Computed values

r²SCAN predicts that a substitutional Ni impurity at the Al site (5-fold site) in Al3Ga4CuLa2 [C222] (1 of 9 replaced) has a density of states within about 0.4 eV of the Fermi energy of 0.284 states/eV per atom.

mBEEF predicts that V2Mn3CoSi2 [R3m] has a density of states within about 0.4 eV of the Fermi energy of 0.212 states/eV per atom.

HSE predicts that a substitutional Hf impurity at the Y site in AgYMg2 [Cmcm] (1 of 8 replaced) has a density of states within about 0.4 eV of the Fermi energy of 0.514 states/eV per atom.

GAM predicts that MnV5Si2 [P-4m2] (remark: doubtful: the average over energy may be far from the value at the Fermi level itself, and can even change the other way) has a density of states within about 0.4 eV of the Fermi energy of 0.874 states/eV per atom.

HSE gives a substitutional Pd impurity at the Pt site in PtMn3Nb2 [P6_3/mmc] (1 of 6 replaced) a density of states within about 0.4 eV of the Fermi energy of 0.567 states/eV per atom.

HSE predicts that a substitutional Pb impurity at the Mo site (next to 4 Nb and 4 Ta) in Mo4Nb3Ta [Pmmm] (1 of 16 replaced) has a density of states within about 0.4 eV of the Fermi energy of 0.574 states/eV per atom.

optPBE-vdW predicts that CoHfSr2O6 [I4/mmm] has a density of states within about 0.4 eV of the Fermi energy of 0.399 states/eV per atom, a spin polarization around the Fermi energy of -68.74 % and a largest atomic spin magnetic moment of 0.699 Bohr magnetons.

r²SCAN gives Sn2CuAu [P1] a density of states within about 0.4 eV of the Fermi energy of 0.355 states/eV per atom.